Calculated properties

compound	system	theory	result
hexafluoroacetylacetone (enol) adsorbed on Ge(100)-(2×1), with one Cl on each dimer atom	molecular adsorbate, areal density 0.78 nm⁻²	r²SCAN+rVV10	closest nonbonded contact between adsorbate C and surface Cl 3.26 Å
W(CO)6 on mono-Cl-terminated Si(100)-(2×1), both dimer atoms carrying one Cl each	molecular adsorbate, areal density 0.85 nm⁻²	r²SCAN+rVV10	closest nonbonded contact between adsorbate C and surface Cl 3.17 Å; largest W-C bond length change upon adsorption -0.013 Å
MgCp2 adsorbed on chlorinated monoclinic HfO2(-111), with 2.3 terminal Cl and 6.9 bridging Cl per nm²	molecular adsorbate, areal density 0.76 nm⁻²	r²SCAN+rVV10	closest nonbonded contact between adsorbate C and surface Cl 3.31 Å